1. HfZrO4 (space group Pc), La on Zr's site next to W on Hf's site, polar orthorhombic phase, Hf and Zr in alternate (001) planes, charge -2, spin 3/2, about C1 symmetry, nucleus: Hf with 7 O at 2.04 to 2.25 Å, 3.41 Å from the atom with the most spin: HSE06 (remark: hardly checked against measurements for such a metal; the isotropic part lacks core polarization) ¹⁷⁷Hf isotropic hyperfine parameter a$_{iso}$ 3.90 MHz, dipolar ¹⁷⁷Hf hyperfine coupling constant T (A∥ = a$_{iso}$ + 2T) 0.17 MHz
2. monoclinic HfO2 (space group P21/c), La on Hf's site next to Nb on Hf's site, charge -1, spin 1/2, about C1 symmetry, nucleus: Hf with 7 O at 2.06 to 2.26 Å, 3.42 Å from the atom with the most spin: HSE06 (remark: hardly checked against measurements for such a metal; the isotropic part lacks core polarization) ¹⁷⁷Hf isotropic hyperfine parameter a$_{iso}$ 6.42 MHz, dipolar ¹⁷⁷Hf hyperfine coupling constant T (A∥ = a$_{iso}$ + 2T) 0.16 MHz